Simulation summary

Crystal & System & Method & Remark & Arrhenius activation energy of the reaction from the adsorbed state (250 °C) [eV] & Log10 of the rate constant of the reaction from the adsorbed state in s⁻¹ (250 °C) & Log10 of the reverse rate constant in s⁻¹ (250 °C) & Log10 of the reaction probability per collision (250 °C) \\
\hline
amorphous SiO2 with 4.1 OH per nm² & reaction O-H* + Ru(EtCp)2 → O-Ru(EtCp)* + EtCpH (Ru(EtCp)2 = bis(ethylcyclopentadienyl)ruthenium) at a full inhibitor layer of methanesulfonic acid (bound by MeSO3H + OH* → CH3SO3* + H2O; 3.4 per nm²), 1.45 nm² cell, gas at 10 Pa & transition-state theory on ωB97M-V//r2SCAN+rVV10 & not checked against measurements; a spectator ligand has slipped on or left its metal; one patch of a glass that a learned potential made; the slab has a lower form; with estimated vibrations & 4.16 & -29.0 & 11.7 & -39.9 \\